DFT results

We ran ωB97X-D3(BJ) on gaseous YOF⁺ (doublet, cation of: fluorooxoyttrium) and found that its Hirshfeld atomic charge of Y is 1.52 e, its Hirshfeld atomic charge of O is -0.24 e, its Hirshfeld atomic charge of F is -0.28 e, its Hirshfeld spin density on Y is 0.05, its Hirshfeld spin density on O is 0.94 and its Hirshfeld spin density on F is 0.01. When gaseous Y(NH2)2 (name: diamidoyttrium) is calculated with ωB97X-D3(BJ), the Hirshfeld atomic charge of Y is 0.56 e, the charge on each amido ligand (Hirshfeld) is -0.28 e, the Hirshfeld spin density on Y is 0.96 and the Hirshfeld spin population on each NH2 ligand is 0.02. When gaseous YCl3(NHMe2)⁻ (doublet, anion of: trichloro(dimethylamine)yttrium) is calculated with ωB97X-D3(BJ), the Hirshfeld atomic charge of Y is 0.18 e, the least positive Hirshfeld partial charge among the chlorine atoms is -0.42 e, the maximum Hirshfeld partial charge among the Cl atoms is -0.39 e, the Hirshfeld charge on the dimethylamine ligand is 0.02 e, the Hirshfeld spin density on Y is 0.82 and the lowest integrated spin density on a single Cl atom (Hirshfeld partitioning) is 0.01. When gaseous Y(iPr-fmd)2⁻ (singlet, anion of: bis(N,N'-diisopropylformamidinato)yttrium) is calculated with ωB97X-D3(BJ) (remark: a ground state's spin is unsure; more diffuse functions might bind the anion more; the ion is at best metastable), the Hirshfeld atomic charge of Y is -0.06 e and the Hirshfeld charge on each N,N'-diisopropylformamidinato ligand is -0.47 e. When gaseous Y(MeCp)2 (name: bis(methylcyclopentadienyl)yttrium) is calculated with ωB97X-D3(BJ), the Hirshfeld atomic charge of Y is 0.32 e, the Hirshfeld charge on each methylcyclopentadienyl ligand is -0.16 e, the Hirshfeld spin density on Y is 0.83 and the Hirshfeld spin population on each methylcyclopentadienyl ligand is 0.08. When gaseous Y(SH)2 (name: bis(sulfanyl)yttrium) is calculated with ωB97X-D3(BJ), the Hirshfeld atomic charge of Y is 0.54 e, the net charge on each mercapto group from Hirshfeld population analysis is -0.27 e, the Hirshfeld spin density on Y is 0.93 and the Hirshfeld spin population on each sulfanyl ligand is 0.03. When gaseous YCl2⁻ (singlet, anion of: yttrium dichloride) is calculated with ωB97X-D3(BJ), the Hirshfeld atomic charge of Y is -0.13 e and the Hirshfeld (stockholder) charge of each Cl atom is -0.44 e. When gaseous Y(MeCp)2⁺ (singlet, cation of: bis(methylcyclopentadienyl)yttrium) is calculated with ωB97X-D3(BJ), the Hirshfeld atomic charge of Y is 0.85 e, the least positive Hirshfeld charge on one methylcyclopentadienyl ligand is 0.07 e and the most positive Hirshfeld charge on one methylcyclopentadienyl ligand is 0.08 e.